gas-phase reaction Ir(MeCp)(C2H4)2 + NH3 → Ir(NH2)(C2H4)2 + MeCpH by ωB97M(2)//PBE0-D3(BJ) (remark: not checked against measurements) => reaction enthalpy at 298 K 249.2 kJ/mol
an adatom of H on free-standing monolayer WS2 (2H) under 2% biaxial tension by r2SCAN+rVV10 (remark: the same atoms are lower as another defect; such values missed their lab check) => transition level above valence band (+1/0) 0.89 eV, transition level below conduction band (+1/0) 0.58 eV, transition level relative to the vacuum level (+1/0) -4.93 eV